Ti on W's site in free-standing monolayer WSe2 (2H) under 2% biaxial compression | HSE06 (remark: such sites, shapes and spins missed their lab check) | nearest-neighbor distance of the Ti atom (to Se) in the +1 charge state 2.52 angstrom | q_Bader(Ti), charge state +1 1.59 e | nearest-neighbor distance of the Ti atom (to Se) in the 0 charge state 2.50 angstrom | q_Bader(Ti), charge state 0 1.58 e | total spin magnetisation (q = -1) 1 μB | nearest-neighbor distance of the Ti atom (to Se) in the -1 charge state 2.48 angstrom